DFT results

CGe<sub>2</sub>Si<sub>4</sub>Sn in Cm, #8 / BEEF-vdW / energy of mixing from SnSi6C and SnGe6C in the Cm structure 19.04 meV/atom